At the LDA level, a nanosheet of orthorhombic PAsO4 in No. 62 (1 layer) shows a cleavage energy Ecl of 0.89 J m-2.

According to PBE+D3(BJ), a nanosheet of tetragonal LiOH in No. 129 (1 layer) has a cleavage energy Ecl of 0.43 J m-2.

According to LDA, a nanosheet of trigonal PtS2 in No. 164 (4 layers) has a cleavage energy Ecl of 0.34 J m-2.

At the PET-OMAD-S+D3(BJ) (machine-learned potential) level, a nanosheet of rhombohedral ordered In0.5Ga0.5Se0.5Te0.5 in No. 160 (1 layer) shows a cleavage energy Ecl of 0.50 J m-2.

At the r²SCAN+rVV10 level, a nanosheet of rhombohedral PbSb2Te4 in No. 166 (1 layer) shows a cleavage energy Ecl of 0.31 J m-2.

At the PET-OMat-S+D3(BJ) (machine-learned potential) level, a nanosheet of monoclinic Sc2BiSbSe4Te2 in No. 8 (2 layers) shows a cleavage energy Ecl of 0.63 J m-2.

According to PBE+D3(BJ), a nanosheet of orthorhombic MoReS4 in No. 51 (1 layer) has a cleavage energy Ecl of 0.58 J m-2.

At the MACE-MPA-0+D3(BJ) (machine-learned potential) level, a nanosheet of 3R-MoSe2 in No. 160 (3 layers) shows a cleavage energy Ecl of 0.52 J m-2.